First-principles data

crystal & space group & system & functional & remark & result & measured \\
\hline
Zr$_2$FeZn$_3$ & No. 166 & - & PBEsol+DMFT & - & maximum PM-phase persistent d-shell moment 0.827 Bohr magnetons; largest equal-time local magnetic moment of any d shell 1.979 Bohr magnetons; effective mass enhancement 1.353 & - \\
Nb$_6$AlIn$_2$C$_3$ & No. 8 & - & DFT (PBEsol) & - & longitudinal acoustic velocity (polycrystalline average) 6.486 km s⁻¹; polycrystalline transverse sound velocity 3.821 km s⁻¹; θ$_D$ from elastic constants 510.2 K & - \\
InNiVBr6 & P312 & - & HSE06 hybrid DFT & not the ground state & magnetic moment per atom 0.45 μ_B/atom & - \\
HfTiVN3 & P3m1 & +1.6% biaxial strain in the (0001) plane & r2SCAN meta-GGA & - & volume 10.1 Å³ per atom & - \\
ordered AlAs$_{0.4}$Sb$_{0.6}$ & No. 160 & - & PET-OMAD-S (machine-learned potential) & - & ΔE$_f$ -0.21 eV atom⁻¹ & - \\
TiMnRhGe & No. 216 & under biaxial strain of -1.6% in the (001) plane & r2SCAN meta-GGA & without LO-TO splitting & highest-frequency Γ mode without LO–TO splitting 284 cm-1 & - \\
rock salt CsBr & No. 225 & - & PET-OMAD-S (machine-learned potential) & - & G$_{VRH}$ 5.51 GPa; modulus of elasticity (Hill average) 14.36 GPa; elastic stiffness c11 28.61 GPa; elastic stiffness c12 3.80 GPa; elastic stiffness c44 2.98 GPa; highest zone-center phonon frequency of the computed cell 73.07 cm-1 & CsBr (Pm-3m): Young's modulus = 22 GPa; CsBr (cubic, Pm-3m): shear modulus = 8.8 GPa (polycrystal, 293 K) \\
Ba$_4$Cu$_2$AsP & No. 10 & - & DFT (PBEsol) & - & G$_{VRH}$ 12.18 GPa; modulus of elasticity (Hill average) 31.03 GPa; Poisson's ratio (Hill) 0.274; longitudinal acoustic velocity (polycrystalline average) 2.914 km s⁻¹; polycrystalline transverse sound velocity 1.625 km s⁻¹ & - \\
Zr$_3$S$_4$Se$_2$ & No. 8 & - & r2SCAN+rVV10 & - & calculated lowest direct band-gap energy E$_{dir}$ 1.134 eV & - \\
B$_2$NP & No. 26 & - & TASK & - & hole effective mass (harmonic mean over directions) 0.281 m_e & - \\
HfMo5Ga2 & P-4m2 & - & r2SCAN meta-GGA & - & density of states N(E) averaged over approximately E$_F$ ± 0.2 eV 0.544 states/eV per atom & - \\
Nb$_3$Mo & No. 225 & - & PET-MAD-S 1.6 (machine-learned potential) & without LO-TO splitting & highest-frequency Γ mode without LO–TO splitting 203 cm-1 & - \\
Al2Se3 & Cc & -2% biaxial strain in the (001) plane & HSE06 hybrid DFT & - & calculated band gap E$_g$ 2.93 eV & unstrained Al2Se3 (α, monoclinic, Cc): band gap = 3.1 eV \\
ordered Hf$_{0.5}$Ti$_{1.5}$Cu & No. 99 & - & HSE06 hybrid DFT & - & density of states N(E) averaged over approximately E$_F$ ± 0.2 eV 0.353 states/eV per atom & - \\
eta-AuSn$_4$ & No. 68 & -0.8% axial strain in the [100] direction & PET-OMAD-S (machine-learned potential) & without LO-TO splitting & highest-frequency Γ mode without LO–TO splitting 140 cm-1 & - \\
Sr$_2$Ca$_2$Bi$_2$S & No. 139 & - & PET-OMat-S (machine-learned potential) & without LO-TO splitting & highest-frequency Γ mode without LO–TO splitting 373 cm-1 & - \\